First-principles data

* MgZn7Se8 in #216, As_i defect, an ordered alloy: HSE closest arsenic–zinc distance, charge state +1 2.33 Å, closest arsenic–selenium distance, charge state 0 2.31 Å, closest arsenic–selenium distance, charge state -1 2.35 Å